Q: What does r2SCAN give for Sc3Rh4Ga2 (space group P-3m1)?
A: The principal EFG component Vzz at the Ga site is 1.64 ×10²¹ V/m², the quadrupole asymmetry parameter for gallium is 0.00, the magnitude of the Ga quadrupole coupling constant is 6.76 MHz and the highest ν_NQR(Ga) is 3.38 MHz.

Q: What does r2SCAN give for Ca2Ge3 (space group Cmcm)?
A: The electronic density of states at the Fermi level N(EF) is 0.34 per eV per atom.

Q: What does r2SCAN give for Pd8Au2Se (space group Imm2)?
A: The average Bader volume of Pd is 16.0 Å³, the average Bader volume of Au is 17.9 Å³ and the average Bader volume of Se is 14.4 Å³.

Task: estimate the r2SCAN result for BaAu(HF2)F4 (space group P-1).
Answer: hole effective mass along [010] 3.3 m_e

Task: estimate the r2SCAN result for Sc2MgAu6 (space group C2/m).
Answer: volume 18.2 Å³ per atom

Q: What does r²SCAN+U give for ZnCrP2O7 (space group P-1)?
A: The ΔEf is -2.29 eV per atom.

Q: What does r2SCAN give for tetragonal ADA (ammonium dihydrogen arsenate)?
A: The principal EFG component Vzz at the N site is -0.14 ×10²¹ V/m², the quadrupole asymmetry parameter for nitrogen is 0.00, the magnitude of the N quadrupole coupling constant is 0.069 MHz, the highest ν_NQR(N) is 0.052 MHz, the principal EFG component Vzz at the As site is 1.76 ×10²¹ V/m² and the quadrupole asymmetry parameter for arsenic is 0.00.

Q: What does r2SCAN give for SrPd3Te (space group I4mm)?
A: The reflectance trough wavelength is 690 nm and the reflectivity at the bottom of the spectral dip is 44 %.

Q: What does r²SCAN+U give for HgV4Cl8 (space group C2/m)?
A: The hull distance is 41 meV/atom, the mass density is 3.82 g cm⁻³ and the E_form (SOC) is -1.443 eV per atom.

Task: estimate the r2SCAN result for CdReF6 (space group R-3).
Answer: Re spin moment magnitude (with SOC) 1.46 μ_B

Task: estimate the HSE06 result for NaSmSiO4 (space group Pnma) (remark: 4f levels left out).
Answer: calculated energy band gap 5.81 eV

Task: estimate the r2SCAN result for Mg2In8Sn (space group C2/m).
Answer: width of the hyperbolic frequency range 0.00 eV and mean interband ε″ (800–2500 nm) 83

Q: What does r²SCAN+U give for cobalt borate phosphate (space group Cm)?
A: The bulk modulus K is 108 GPa.

Task: estimate the r²SCAN+U result for K3UCl6 (space group P21/c).
Answer: opposite-spin valence band edge below the VBM 3.38 eV and opposite-spin CBM relative to the overall CBM 0.09 eV

Q: What does r²SCAN+rVV10 give for CoAuSb6 (space group C2/m)?
A: The number of 5p electrons per antimony atom in filled states is 3.3 and the centroid of the occupied Sb 5p PDOS (EF = 0) is -3.63 eV.

Q: What does r²SCAN+U give for Zn2CrSbO6 (space group P21/m)?
A: The Cr spin moment magnitude (with SOC) is 2.46 μ_B and the total spin moment (SOC included) is 3.00 μB per formula unit.